First-principles data

crystal & symmetry & system & method & result \\
\hline
C40 chromium disilicide & P6$_2$22 & (11$\bar{2}$0)-oriented surface, without spin polarization & r²SCAN & surface energy γ 2.26 J/m^2 \\
InSb3Se6 & P21/m & - & HSE & theoretical bandgap energy 0.64 eV \\